| Compound | Symmetry | Case | Method | Remark | Average electron effective mass [m_0] | measured |
|---|---|---|---|---|---|---|
| titanium dioxide-II | #60 | uniaxial strain ε = +1.6% along [001] | GFN1-xTB (tight binding) | doubtful | 3.69 | unstrained TiO2 (anatase, I41/amd): electron mass 1 m_e (approximate) |
| SiGe | Cm | +2% biaxial strain in the (001) plane | r2SCAN+rVV10 | - | 0.20 | - |
| HfZrTi2O8 | #44 | under biaxial strain of +0.8% in the (001) plane | PBEsol | doubtful | 1.27 | - |
| rock salt lithium chloride | - | under biaxial strain of +4.5% in the (110) plane | LDA | - | 0.46 | - |
| Sc3AlN4 | R-3m | - | PBE | doubtful: the gap is so narrow that the bands may be inverted | 0.28 | - |
| SrAl2TiO6 | #155 | - | AM05 | doubtful | 1.50 | - |
| Sn4Ge4Se7Te | #6 | - | rVV10 | doubtful | 0.20 | - |
| Ge7Si3 | R3m | at 0.5 GPa | LDA | - | 0.26 | - |
| Mo2SSe3 | #164 | under biaxial strain of -1.5% in the (0001) plane | PBE+D3(BJ) | - | 0.53 | - |
| Sc2GaN3 | #164 | under biaxial strain of -1.2% in the (0001) plane | PBEsol | - | 0.37 | - |
| aluminum nitride | - | at a pressure of 12 GPa | PBEsol | - | 0.31 | - |
| Sc4SiO8 | #12 | at a pressure of 1.5 GPa | r2SCAN | - | 2.42 | - |